{"compound": "Ag_Pd in free-standing monolayer penta-PdSe2", "method": "HSE06", "remark": "such values missed their lab check", "transition level ε(0/+) measured from the VBM [eV]": 0.33, "transition level ε(0/+) measured down from the CBM [eV]": 1.88, "position of the +1/0 defect transition level relative to E_vac [eV]": -5.64, "transition level ε(−/0) measured from the VBM [eV]": 1.72, "transition level ε(−/0) measured down from the CBM [eV]": 0.50, "position of the 0/-1 defect transition level relative to E_vac [eV]": -4.26}
{"compound": "amorphous InZnO_x (In/Zn = 1/5)", "system": "Zn atom (neighbours O at 1.90, 2.04 and 2.20 Å; nearest metal Zn at 2.71 Å; 1.8 Å from the defect) with the most spin in its sphere at an O vacancy (charge +1; the missing O was bonded to 4 Zn; nearest metals Zn at 1.8 Å, Zn at 2.1 Å, Zn at 2.3 Å, Zn at 2.6 Å and Zn at 3.6 Å)", "method": "LAK on r2SCAN geometries", "remark": "not checked against measurements; a learned potential made the glass; it may ionize in a larger cell; the isotropic part lacks core polarization; this form is never the stable one in HSE06", "a_iso(⁶⁷Zn) [MHz]": 266, "⁶⁷Zn hyperfine principal value (smallest in magnitude) [MHz]": 257, "⁶⁷Zn hyperfine coupling A_yy (intermediate-magnitude principal value) [MHz]": 258, "principal value of A(⁶⁷Zn) with the largest magnitude [MHz]": 282}
{"compound": "P42/nmc-phase Hf0.5Zr0.5O2 with 12.5% W cation substitution compensated by vacancies on 6.25% of the cation sites", "system": "stress-free, one quasi-random Zr14Hf12W4O64 cell", "method": "PBEsol", "remark": "not checked against measurements; the tetragonal cell is distorted, and is tetragonal only on average", "⟨ε_∞⟩": 5.46}
{"compound": "Ge(110), with one H on each top Ge atom", "system": "etch step (*Ge)GeF3 + HF(g) + NH3(g) → *GeH + GeF4(g) + NH3(g) (HF breaking the last Ge-Ge back bond, with NH3 as the proton's relay; once the site has reacted with 2 HF), 1.36 nm² cell", "method": "r2SCAN+rVV10", "remark": "the saddle covers only a later part of the step", "Ge-F separation at the saddle point (bond formed in the reaction) [Å]": 1.70, "N-H separation at the saddle point (bond formed in the reaction) [Å]": 1.02, "Ge-H separation at the saddle point (bond formed in the reaction) [Å]": 1.77, "r(F-H) at the TS, bond broken [Å]": 2.47, "r(N-H) at the TS, bond broken [Å]": 1.41, "Ge–Ge distance at the saddle point, bond broken by the reaction [Å]": 6.32}
{"compound": "the gas-phase reaction Ti(tBu)(OMe)3 → TiH(OMe)3 + Me2C=CH2", "method": "ωB97M(2)//PBE0-D3(BJ)", "remark": "not checked against measurements", "reaction enthalpy at 298 K [kJ mol⁻¹]": 107.4}
{"compound": "gas-phase dissociation RhCp(CO)(OH2) → Rh(CO)(OH2) + Cp", "method": "r2SCAN-D4//ωB97X-D3(BJ)", "remark": "not checked against measurements", "dissociation energy at 0 K [eV]": 2.86}
{"compound": "CH3CH(CH3)C(CH3)CH3 on the Al-terminated (100) surface of RuAl", "method": "RPBE//rev-vdW-DF2", "remark": "the same calculation in rev-vdW-DF2 missed its lab check", "ΔE_form (ref. CH4(g) and H2(g)) [eV]": 5.07}
{"compound": "cubic Y2O3", "space_group": "Ia-3", "system": "Cl on O's site, in its lowest form at each charge", "method": "DD-r2SCAN", "remark": "not checked against measurements", "transition level ε(−/0) measured from the VBM [eV]": 5.92, "d(E_T − E_V)/dp, 0/-1 level [meV/GPa]": 17, "pressure coefficient of E_C − ε(0/-1) [meV/GPa]": 12}
{"compound": "gaseous SiHF2Br⁻", "system": "doublet, anion of: bromodifluorosilane", "method": "ωB97X-D3(BJ)", "Hirshfeld charge of the silicon atom [e]": 0.16, "Hirshfeld charge of the hydrogen atom [e]": -0.12, "least positive Hirshfeld partial charge among the fluorine atoms [e]": -0.30, "maximum Hirshfeld partial charge among the F atoms [e]": -0.26, "Hirshfeld charge of the bromine atom [e]": -0.48, "Hirshfeld spin density on Si": 0.62}
{"compound": "CH3O adlayer on Si-terminated C54-TiSi2(111)", "system": "1.36 nm² cell", "method": "optB88-vdW//rev-vdW-DF2", "remark": "not checked against measurements; the surface itself rearranges", "average formation energy per adsorbate at a coverage of 2.9 nm⁻², relative to gas-phase CH4, H2O and H2 [eV]": -0.17, "average formation energy per adsorbate at a coverage of 5.9 nm⁻², relative to gas-phase CH4, H2O and H2 [eV]": -0.15, "average formation energy per adsorbate at a coverage of 7.3 nm⁻², relative to gas-phase CH4, H2O and H2 [eV]": -0.10, "average formation energy per adsorbate at a coverage of 8.1 nm⁻², relative to gas-phase CH4, H2O and H2 [eV]": -0.08, "average formation energy per adsorbate at a coverage of 8.8 nm⁻², relative to gas-phase CH4, H2O and H2 [eV]": -0.06}
{"compound": "beta-Si3N4", "space_group": "P63/m", "system": "vacancy on the nitrogen sublattice, on the N site with 3 Si neighbours at a mean 1.73 Å, net spin 0 μB at charge +1 and 1 μB at charge 0", "method": "DD-r2SCAN", "remark": "such values missed their lab check", "E(q = +1, R_eq of q = 0) − E(q = +1, R_eq of q = +1) [eV]": 1.06, "Huang–Rhys factor for lattice relaxation after the charge-state change 0 → +1, evaluated in charge state +1": 26, "effective mode energy in charge state +1, one-dimensional +1/0 configuration coordinate [meV]": 35, "E(q = 0, R_eq of q = +1) − E(q = 0, R_eq of q = 0) [eV]": 1.18, "Huang–Rhys factor for lattice relaxation after the charge-state change +1 → 0, evaluated in charge state 0": 25, "effective mode energy in charge state 0, one-dimensional +1/0 configuration coordinate [meV]": 42}
{"compound": "gas-phase dissociative ionization e⁻ + SnMeF2 → SnMeF + F⁺ + 2 e⁻", "method": "CCSD(T)//ωB97X-D3(BJ)", "remark": "not checked against measurements", "thermochemical threshold at 0 K [eV]": 20.88}
{"compound": "zinc-blende GaAs", "space_group": "F-43m", "system": "Ta on Ga's site", "method": "HSE06", "remark": "spin-orbit coupling matters here, and is left out; less sure for a partly filled d or f shell", "transition level ε(0/+) measured from the VBM [eV]": 0.55, "transition level ε(0/+) measured down from the CBM [eV]": 0.80}
{"compound": "bare Si(100), with buckled dimers (p(2×2))", "system": "C atom (bonded to H and 2 C) of intact adsorbed acetylacetone (enol), coverage 0.85 per nm²", "method": "r2SCAN ΔSCF on r2SCAN+rVV10 geometries", "remark": "at best metastable, as a reacted form is lower", "C 1s binding energy (referenced to the vacuum level of the adsorbate-free surface, calibrated to one measured line) [eV]": 289.00}
{"compound": "one Ru atom on free-standing monolayer h-BN with a single B vacancy, at 6% biaxial tension", "system": "where it lands, in a periodic sheet of 71 atoms", "method": "r2SCAN+rVV10", "top filled electronic level, measured from the vacuum level on the side where the atom sits [eV]": -4.70, "energy of the lowest unoccupied state referenced to the atom-side vacuum level [eV]": -3.81}
{"compound": "the gas-phase reaction Ni(nacnac)2 → Ni(nacnac) + nacnac", "system": "nacnac: N,N'-dimethyl-2,4-pentanediiminato", "method": "a collision-limit estimate on ωB97M(2)//PBE0-D3(BJ)", "remark": "not checked against measurements", "upper bound on log10(k∞/s⁻¹) at 200 °C": -16.0, "upper bound on log10(k∞/s⁻¹) at 300 °C": -9.6, "upper bound on log10(k∞/s⁻¹) at 400 °C": -5.1}